First-principles data

Task: estimate the ωB97M-V//r²SCAN+rVV10 result for the reaction [C2H2N3]* + HfCp(NMe2)3 → NMe2* + [C2H2N3]Hf(C5H5)(NMe2)2 (HfCp(NMe2)3 = (cyclopentadienyl)tris(dimethylamido)hafnium) at a full inhibitor layer of 1,2,4-triazole (bound by triazole + OH* → C2H2N3* + H2O; 3.4 per nm²) on amorphous SiO2 with 4.1 OH per nm² (1.45 nm² cell) (remark: not checked against measurements; a higher saddle may lie on the way; an unconfirmed saddle; one patch of a glass that a learned potential made; the slab has a lower form).
Answer: transition-state energy (relative to the separated reactants) -0.77 eV and activation barrier (from the adsorbed state) 0.26 eV